compound, symmetry, case, theory, initial shear modulus [GPa]
Pt2 Si1, No. 139, pure shear stress on the (010) plane in the [100] direction, r2SCAN, 174